Crystal & Space group & Case & Method & Remark & Result \\
\hline
alpha-quartz SiO2 & P3221 & Sc on Si's site, charge +1, spin 1, about C1 symmetry, nucleus: O with 1 Si at 1.67 Å and 1 Sc at 2.18 Å, 2.9 Å from the atom with the most spin & HSE06 hybrid DFT & a lower, rearranged state exists & isotropic hyperfine interaction with the oxygen-17 nucleus -24.7 MHz; ¹⁷O dipolar hyperfine coupling T (A∥ = a$_{iso}$ + 2T) -63.8 MHz; C$_{Q}$(¹⁷O) -14.0 MHz; asymmetry parameter η 0.55; net unpaired spin inside the atomic Voronoi polyhedron 0.843 electrons; site-projected net spin of s character (PAW sphere) 0.012 electrons \\
zircon-type HfSiO$_{4}$ & - & N$_\text{O}$, charge +3, spin 1, about C1 symmetry, nucleus: O with 1 Si at 1.63 Å and 2 Hf at 2.14 to 2.26 Å, 2.5 Å from the atom with the most spin & PBEsol on HSE06 geometries & this charge is never the stable one; a lower, rearranged state exists & isotropic hyperfine interaction with the oxygen-17 nucleus -7.83 MHz; ¹⁷O dipolar hyperfine coupling T (A∥ = a$_{iso}$ + 2T) -6.10 MHz; C$_{Q}$(¹⁷O) -2.30 MHz; net unpaired spin inside the atomic Voronoi polyhedron 0.072 electrons \\